GGA-PBEsol run on orthorhombic Al₂InScN₄ [Imma] finished: lattice constant a = 6.093 angstrom, cell length b = 6.145 angstrom, unit cell dimension c = 8.623 angstrom, mass density = 5.551 g/cm³, average distance from each atom to its closest neighbor = 2.110 angstrom, average nearest-neighbor distance around Al (CN = 6) = 2.084 angstrom